Calculated properties

Formula & Space group & Case & Theory & Remark & Result & lab value \\
\hline
InB2N3 & No. 36 & +1.5% equibiaxial strain in (100) & r2SCAN meta-GGA & - & theoretical band gap 0.9 eV & - \\
ordered In0.5Al0.5N & No. 33 & - & r2SCAN meta-GGA & - & volume 13 Å³/atom & - \\
CuSn3O4 & - & freestanding sheet, uniaxially strained in-plane by +6%, normal to a shortest lattice vector, remaining dimensions unchanged & MACE-MPA-0 (machine-learned potential) & - & energy relative to the unstrained cell 22.60 meV/atom; uniaxial stress, positive in tension 3.159 N/m & - \\
TaNbO5 & Pm & - & DFT (PBEsol) & doubtful: it includes the strain energy of another functional's geometry & energy of formation -2.8 eV/atom & - \\
KLaTiO4 & P4/nmm & - & r2SCAN meta-GGA & - & lowest optical phonon at the zone centre (negative if imaginary) 61.42 cm⁻¹ & - \\
HfWO4 & No. 123 & uniaxial strain ∥ [001]: +1.5% & DFT (PBE) & - & density of states within about 0.2 eV of the Fermi level 0.784 states/eV per atom & - \\
Ti2TaWCo8 & R3m & - & EAM (force field) & without LO-TO splitting & top optical phonon 423 cm-1 & - \\
nickel monotelluride (NiTe) & - & freestanding sheet, both in-plane lattice constants changed by +2.4% & DFT (PBE) & doubtful & energy relative to the unstrained cell 5.584 meV/atom & - \\
WVS4 & - & freestanding sheet, both in-plane lattice constants changed by +3% & DFT (PBEsol) & - & theoretical band gap 0.0 eV & - \\
ZnSnPAs & No. 25 & +1% strain along [010], no Poisson relaxation & rev-vdW-DF2 & - & energy relative to the unstrained cell 0.911 meV/atom; uniaxial stress, positive in tension 1.105 GPa & - \\
aluminium nitride (AlN) & No. 194 & uniaxial strain ∥ [11-20]: -0.75% & HSEsol & - & theoretical band gap 6.1 eV & unstrained AlN (adamantine, P63mc): band gap 6.2 eV (300 K) \\
ZrNF & F-43m & - & HSE06 hybrid DFT & - & theoretical band gap 4.7 eV & - \\